Computed values

Crystal & Case & Functional & Remark & Core-level C 1s binding-energy shift (relative to C bonded to O and 2 C in gaseous Hthd, a mean over 2 such atoms) [eV] \\
\hline
(101)-oriented α-cristobalite SiO₂ with surface concentrations of 2.4 × 10¹⁴ OSi(CH3)3/cm² and 2.4 × 10¹⁴ OH/cm² & C atom (in a molecule with no bond to the surface; bonded to O and 2 C; one of 2 alike) of intact adsorbed 2,2,6,6-tetramethyl-3,5-heptanedione (enol), surface coverage 0.61 nm⁻² & PBEsol ΔSCF on r2SCAN+rVV10 geometries & not checked against measurements; one of several forms of this termination & -0.13 \\